When Sb_In in fluorite-type AuIn2 (1 out of 16) is calculated with DFT (LDA), the density of states within about 0.4 eV of the Fermi energy is 0.334 states/eV per atom.
We ran DFT (PBEsol) on the (110) surface of ReGaSi in P4/nmm (6.7 Å film) and found that its vacuum work function is 4.36 eV.
When Ag substituting for Pt in TiMnPtAl in F-43m (1 in 8) is calculated with PBEsol+DMFT, the largest screened d-shell local moment in the paramagnetic phase is 0.288 μ_B and the largest instantaneous d-electron local moment is 1.803 μ_B.
When trigonal Ba3SeTe2 in #164 is calculated with DFT (LDA), the calculated band gap is 1.37 eV.
We ran M06-SX on Se substituting for S (next to 4 Cd) in CdZnS2 in Pmm2 (1 in 12) and found that its calculated widest DOS gap near the Fermi level EF is 2.408 eV and its calculated gap between the highest occupied and lowest unoccupied levels is 2.408 eV.
We ran rev-vdW-DF2 on neutral V_Te (site 3 of 3) in monoclinic Pd3AuTe8 in #12 (relative to the pure elements, supercell of 36 atoms) (remark: doubtful: it includes the strain energy of another functional's geometry) and found that its formation enthalpy is 1.58 eV.
When monoclinic Zr3Ni4Ge2Si2 in #12 is calculated with hybrid DFT (HSE06), the density of states within about 0.4 eV of the Fermi energy is 0.276 states/eV per atom.
We ran rMS-RPBEl on Re_Sb in rhombohedral SnSb2Te4 in #166 (1 out of 8) (remark: doubtful: it includes the strain energy of another functional's geometry) and found that its substitution energy is 2.03 eV.
We ran DFT (r2SCAN) on Ba3SrMg4 in P4/mmm and found that its unit-cell edge length a is 4.344 Å and its cell length c is 17.22 Å.
When neutral V_Al (next to 6 Al and 6 Ti) in trigonal Ti5NbAl2C4 in #156 (relative to the pure elements, supercell of 48 atoms) is calculated with PET-OMAD-S (machine-learned potential), the formation enthalpy is 2.55 eV.
When tetragonal La4CoTe2 in #139 is calculated with hybrid DFT (HSE06) (remark: doubtful: it includes the strain energy of another functional's geometry), the formation energy is -0.92 eV per atom.
We ran MS-B86bl on cubic CrIrGa2(110) in #225 (film 10.7 angstroms in thickness) (remark: doubtful: it includes the strain energy of another functional's geometry) and found that its surface energy is 1.14 J m-2.